DFT results

formula	system	functional	remark	result
clean (110) surface of tungsten	reaction AlMe3 → C3H8Al* + H* (by C-H scission; AlMe3 = trimethylaluminium) at a full inhibitor layer of acetic acid (bound by AcOH → C2H3O2* + ½ H2; 7.4 per nm²), less one molecule per cell,, supercell area of 1.48 nm²	rev-vdW-DF2//r2SCAN+rVV10	not checked against measurements; the inhibitors move aside, over an unknown barrier	transition-state energy relative to the separated reactants 0.68 eV; ΔE‡ (from the adsorbed state) 0.69 eV; shift of the transition-state energy by the inhibitor, inhibited less uninhibited surface, each at its best site 2.09 eV; reaction energy from the separated reactants to the adsorbed products 0.10 eV
amorphous Si2N2O (1.7 NH2/nm², 3.4 OH/nm², 3.4 NH/nm²)	reaction N-H* + MoCl5 → N-MoCl4* + HCl at a full inhibitor layer of (dimethylamino)trimethylsilane (bound by SiMe3(NMe2) + H* → SiC3H9* + C2H7N; 2.5 per nm²), less one molecule per cell,, supercell area of 1.18 nm²	HSE06-D3(BJ)//r2SCAN+rVV10	not checked against measurements; its edge-sharing tetrahedra may be unusually reactive; one patch of a glass that a learned potential made; the slab has a lower form	transition-state energy relative to the separated reactants 0.16 eV; shift of the transition-state energy by the inhibitor, inhibited less uninhibited surface, each at its best site 0.83 eV; reaction energy from the separated reactants to the adsorbed products -0.43 eV; ΔE_rxn (separated reactants → separated products) -0.19 eV